Calculated properties

Ba4PoI4 (001) (C2/m, no. 12), film thickness 10.4 Å by DFT (r2SCAN) => mean distance to the nearest neighbour 3.443 Å, distance between the film's outermost nuclei 8.420 Å, shortest distance between two atoms 3.365 Å
Pt3Cs2Te4 (110) (Fmmm, no. 69), film thickness 6.0 Å by DFT (r2SCAN) => mean distance to the nearest neighbour 2.830 Å, distance between the film's outermost nuclei 5.247 Å, shortest distance between two atoms 2.530 Å
Ni7TaAs2 (100) (I4/mmm, no. 139), film thickness 7.3 Å by DFT (r2SCAN) => mean distance to the nearest neighbour 2.349 Å, distance between the film's outermost nuclei 5.627 Å, shortest distance between two atoms 2.232 Å
IrTi3 (110) (Fm-3m, no. 225), film thickness 8.8 Å by DFT (r2SCAN) => mean distance to the nearest neighbour 2.615 Å, distance between the film's outermost nuclei 6.948 Å, shortest distance between two atoms 2.523 Å
Mo4BSi (P4/mcc), (101) surface, 9.2 Å film by DFT (r2SCAN) => mean distance to the nearest neighbour 2.346 Å, distance between the film's outermost nuclei 7.969 Å, shortest distance between two atoms 2.221 Å
VMoC (P3m1), (11-20) surface, 5.9 Å film by DFT (r2SCAN) => mean distance to the nearest neighbour 1.995 Å, distance between the film's outermost nuclei 4.609 Å, shortest distance between two atoms 1.935 Å
Mo2W3Nb (110) (Imma, no. 74), film thickness 4.0 Å by DFT (r2SCAN) => mean distance to the nearest neighbour 2.474 Å, distance between the film's outermost nuclei 2.486 Å, shortest distance between two atoms 2.393 Å
L12 SnPt3 (111) (Pm-3m, no. 221), film thickness 4.6 Å by DFT (r2SCAN) => mean distance to the nearest neighbour 2.780 Å, distance between the film's outermost nuclei 2.605 Å, shortest distance between two atoms 2.755 Å
HgCd2S3 (100) (Cmc2_1, no. 36), film thickness 6.2 Å by hybrid DFT (HSE06) => mean distance to the nearest neighbour 2.491 Å, distance between the film's outermost nuclei 4.459 Å, shortest distance between two atoms 2.466 Å
Ti3Sc (001) (Pmmn, no. 59), film thickness 5.2 Å by DFT (r2SCAN) => mean distance to the nearest neighbour 2.725 Å, distance between the film's outermost nuclei 3.937 Å, shortest distance between two atoms 2.621 Å
BaCaAu2 (Fm-3m), (110) surface, 10.7 Å film by DFT (r2SCAN) => mean distance to the nearest neighbour 3.076 Å, distance between the film's outermost nuclei 9.574 Å, shortest distance between two atoms 3.004 Å
TiRhSi, (100) film, about 12 Å thick, with Ta for the outermost Ti by DFT-PBEsol => mean distance to the nearest neighbour 2.432 Å, height between the outermost atoms 11.27 Å, distance from a replaced site to the nearest atom of the rest of the film 2.561 Å
BeCd3S4 (I-42m), (100) surface, 11.2 Å film by hybrid DFT (HSE06) => mean distance to the nearest neighbour 2.246 Å, distance between the film's outermost nuclei 11.37 Å, shortest distance between two atoms 2.025 Å
Al5CuPtCo (110) (P4mm, no. 99), film thickness 6.0 Å by DFT (r2SCAN) => mean distance to the nearest neighbour 2.542 Å, distance between the film's outermost nuclei 4.437 Å, shortest distance between two atoms 2.408 Å
SnCs2Br4I2 (101) (I4/mmm, no. 139), film thickness 12.8 Å by hybrid DFT (HSE06) => mean distance to the nearest neighbour 2.946 Å, distance between the film's outermost nuclei 10.26 Å, shortest distance between two atoms 2.625 Å
Ti2HfSi2 (100) (P4/mbm, no. 127), film thickness 6.9 Å by DFT (r2SCAN) => mean distance to the nearest neighbour 2.538 Å, distance between the film's outermost nuclei 5.458 Å, shortest distance between two atoms 2.401 Å
Bi2Si2O7 (110) (C2/m, no. 12), film thickness 5.6 Å by hybrid DFT (HSE06) => mean distance to the nearest neighbour 1.729 Å, distance between the film's outermost nuclei 3.930 Å, shortest distance between two atoms 1.603 Å
Ir5Cr (010) (Cmmm, no. 65), film thickness 5.7 Å by DFT-PBEsol => mean distance to the nearest neighbour 2.591 Å, distance between the film's outermost nuclei 3.534 Å, shortest distance between two atoms 2.590 Å
Mo6Nb (10-11) (R-3m, no. 166), film thickness 7.6 Å by DFT (r2SCAN) => mean distance to the nearest neighbour 2.575 Å, distance between the film's outermost nuclei 6.514 Å, shortest distance between two atoms 2.461 Å
In4Ti5 (110) (I4/mmm, no. 139), film thickness 14.3 Å by DFT (r2SCAN) => mean distance to the nearest neighbour 2.875 Å, distance between the film's outermost nuclei 13.00 Å, shortest distance between two atoms 2.755 Å
Pt5Fe4 (110) (I4/mmm, no. 139), film thickness 22.7 Å by DFT (r2SCAN) => mean distance to the nearest neighbour 2.638 Å, distance between the film's outermost nuclei 20.91 Å, shortest distance between two atoms 2.597 Å
ordered Cd0.2Zn0.8S0.4Te0.6 (010) (Cm, no. 8), film thickness 4.2 Å by hybrid DFT (HSE06) => mean distance to the nearest neighbour 2.388 Å, distance between the film's outermost nuclei 3.149 Å, shortest distance between two atoms 2.264 Å
Ni2PtTi2 (100) (P4/mbm, no. 127), film thickness 6.7 Å by DFT (r2SCAN) => mean distance to the nearest neighbour 2.436 Å, distance between the film's outermost nuclei 5.246 Å, shortest distance between two atoms 2.340 Å
Al2CuAgS4 (100) (I-42m, no. 121), film thickness 8.0 Å by DFT (r2SCAN) => mean distance to the nearest neighbour 2.227 Å, distance between the film's outermost nuclei 8.320 Å, shortest distance between two atoms 2.076 Å